{"compound": "Sr2CrSbO6", "space_group": "C2/m", "method": "r2SCAN+U", "average volume of strontium atoms by Bader partitioning [Å3]": 15.5, "average volume of chromium atoms by Bader partitioning [Å3]": 7.6, "average volume of antimony atoms by Bader partitioning [Å3]": 8.4, "average volume of oxygen atoms by Bader partitioning [Å3]": 12.6}
{"compound": "MoPt2Zn", "space_group": "P4/mmm, No. 123", "method": "r²SCAN", "average volume of molybdenum atoms by Bader partitioning [Å3]": 12.9, "average volume of platinum atoms by Bader partitioning [Å3]": 17.6, "average volume of zinc atoms by Bader partitioning [Å3]": 10.6}
{"compound": "Ti3CSb", "space_group": "Cmcm", "method": "r²SCAN", "average volume of titanium atoms by Bader partitioning [Å3]": 11.2, "average volume of carbon atoms by Bader partitioning [Å3]": 14.2, "average volume of antimony atoms by Bader partitioning [Å3]": 28.7}
{"compound": "C7H4OCl2", "space_group": "P2_1, No. 4", "method": "r2SCAN+rVV10", "average volume of carbon atoms by Bader partitioning [Å3]": 9.7, "average volume of hydrogen atoms by Bader partitioning [Å3]": 6.3, "average volume of oxygen atoms by Bader partitioning [Å3]": 17.8, "average volume of chlorine atoms by Bader partitioning [Å3]": 28.7}
{"compound": "Sc6ZnAl3", "space_group": "P21/m", "method": "r²SCAN", "average volume of scandium atoms by Bader partitioning [Å3]": 13.8, "average volume of zinc atoms by Bader partitioning [Å3]": 29.0, "average volume of aluminum atoms by Bader partitioning [Å3]": 30.2}
{"compound": "Ba2SrAu2", "space_group": "P4/mbm, No. 127", "method": "r²SCAN", "average volume of barium atoms by Bader partitioning [Å3]": 31.3, "average volume of strontium atoms by Bader partitioning [Å3]": 33.0, "average volume of gold atoms by Bader partitioning [Å3]": 42.2}
{"compound": "AgBiW2O8", "space_group": "C2/m, No. 12", "method": "r²SCAN", "average volume of silver atoms by Bader partitioning [Å3]": 19.5, "average volume of bismuth atoms by Bader partitioning [Å3]": 16.6, "average volume of tungsten atoms by Bader partitioning [Å3]": 9.0, "average volume of oxygen atoms by Bader partitioning [Å3]": 13.3}
{"compound": "Ta2WCu", "space_group": "P4/mmm, No. 123", "method": "r²SCAN", "average volume of tantalum atoms by Bader partitioning [Å3]": 15.2, "average volume of tungsten atoms by Bader partitioning [Å3]": 18.7, "average volume of copper atoms by Bader partitioning [Å3]": 14.8}
{"compound": "CaMgCu", "space_group": "P-62m, No. 189", "method": "r²SCAN", "average volume of calcium atoms by Bader partitioning [Å3]": 15.5, "average volume of magnesium atoms by Bader partitioning [Å3]": 12.2, "average volume of copper atoms by Bader partitioning [Å3]": 40.3}
{"compound": "Tb2Se3", "space_group": "Pnma, No. 62", "method": "r²SCAN", "average volume of terbium atoms by Bader partitioning [Å3]": 16.8, "average volume of selenium atoms by Bader partitioning [Å3]": 30.0}
{"compound": "CrMnAs2", "space_group": "Pmma, No. 51", "method": "r²SCAN", "average volume of chromium atoms by Bader partitioning [Å3]": 11.4, "average volume of manganese atoms by Bader partitioning [Å3]": 11.6, "average volume of arsenic atoms by Bader partitioning [Å3]": 23.2}
{"compound": "C20H16Cd2N10O16", "space_group": "P-1", "method": "r2SCAN+rVV10", "average volume of cadmium atoms by Bader partitioning [Å3]": 14.7, "average volume of carbon atoms by Bader partitioning [Å3]": 8.5, "average volume of oxygen atoms by Bader partitioning [Å3]": 15.4, "average volume of nitrogen atoms by Bader partitioning [Å3]": 10.5, "average volume of hydrogen atoms by Bader partitioning [Å3]": 4.3}